Computed values

r²SCAN+U run on Ti5ReO12 (P2/c) finished: net magnetic moment = 0.00 μB/atom
DFT (r2SCAN) run on ScTi2Mn (I4/mmm) finished: net magnetic moment = 0.01 μB/atom
r²SCAN+rVV10 run on LaYMgO4 (P21/m) finished: net magnetic moment = 0.00 μB/atom
DFT (r2SCAN) run on Ta2Ir5Si (P-62m) finished: net magnetic moment = 0.00 μB/atom
r²SCAN+rVV10 run on Cs3Ba2SrBi3 (Amm2) finished: net magnetic moment = 0.00 μB/atom
DFT (r2SCAN) run on CsBeVS3 (Cmcm) finished: net magnetic moment = 0.00 μB/atom
DFT (r2SCAN) run on WNiRu (P21/m) finished: net magnetic moment = 0.00 μB/atom
DFT (r2SCAN) run on Nb2InSn (Imm2) finished: net magnetic moment = 0.00 μB/atom
r²SCAN+rVV10 run on ordered InTe0.5Se0.5 (P-6m2) finished: net magnetic moment = 0.00 μB/atom
hybrid DFT (HSE06) run on Zn7Be4Si5B2O24 (P1) finished: net magnetic moment = 0.00 μB/atom
DFT (r2SCAN) run on Ba3Sn3Bi4 (R-3m) finished: net magnetic moment = 0.00 μB/atom
r²SCAN+rVV10 run on LaMnSbTe (P4/nmm) finished: net magnetic moment = 0.00 μB/atom
DFT (r2SCAN) run on Ca2NiAg (C2/m) (remark: the magnetic order is undecided) finished: net magnetic moment = 0.02 μB/atom
DFT (r2SCAN) run on K2Sr3Si8 (P-43m) finished: net magnetic moment = 0.00 μB/atom
DFT (r2SCAN) run on NbF3 (niobium(III) fluoride) (Cmmm) finished: net magnetic moment = 0.00 μB/atom
r²SCAN+rVV10 run on Sc3TiMnP5 (P63mc) (remark: the magnetic order is undecided) finished: net magnetic moment = 0.42 μB/atom
r²SCAN+rVV10 run on Mn2C (Pnnm) finished: net magnetic moment = 1.74 μB/atom
DFT (r2SCAN) run on B2 TiCo (Pm-3m) finished: net magnetic moment = 0.45 μB/atom
r²SCAN+rVV10 run on Cr2Sn2S5 (Pc) (remark: the magnetic order is undecided) finished: net magnetic moment = 0.67 μB/atom
DFT (r2SCAN) run on MnFeB (C2/m) finished: net magnetic moment = 0.00 μB/atom
DFT (r2SCAN) run on ZrMn2CoIr4Ga2 (P4/mmm) finished: net magnetic moment = 0.86 μB/atom
DFT (r2SCAN) run on VPt2Al3 (R-3m) (remark: the magnetic order is undecided) finished: net magnetic moment = 0.14 μB/atom
SCAN run on Ag2TaSbO6 (C2/c) finished: net magnetic moment = 0.00 μB/atom
DFT (r2SCAN) run on TaFeB (Pnma) finished: net magnetic moment = 0.64 μB/atom
r²SCAN+rVV10 run on AuSbO (Pcca) finished: net magnetic moment = 0.00 μB/atom
r²SCAN+U run on FeF4 (P21/c) finished: net magnetic moment = 0.00 μB/atom
r²SCAN+rVV10 run on Ag2PtMoTe6 (P-3) finished: net magnetic moment = 0.00 μB/atom
r²SCAN+rVV10 run on NiPtS2 (Pmc21) finished: net magnetic moment = 0.00 μB/atom
DFT (r2SCAN) run on GeN (Pbca) finished: net magnetic moment = 0.00 μB/atom
r²SCAN+rVV10 run on ordered CaTe0.2S0.8 (R-3m) finished: net magnetic moment = 0.00 μB/atom
DFT (r2SCAN) run on Mn4BeAlB4 (I-4m2) finished: net magnetic moment = 0.00 μB/atom
DFT (r2SCAN) run on Co3Mo8N12 (P-31m) (remark: the magnetic order is undecided) finished: net magnetic moment = 0.00 μB/atom